Calculated properties

Task: estimate the PBE result for Sc3InN4 in C2/m (+2.25% biaxial strain in the (001) plane, other dimensions held).
Answer: lowest optical phonon frequency at Γ (imaginary shown as negative) 108.8 cm⁻¹, mean clamped-ion dielectric constant 9.842 and n_avg (long-wavelength limit, mean over directions) 3.137

Task: estimate the SevenNet-l3i5 (machine-learned potential) result for Pb1 Se1 Sn1 Te1 in R3m, No. 160.
Answer: lowest optical phonon frequency at Γ (imaginary shown as negative) 34.96 cm⁻¹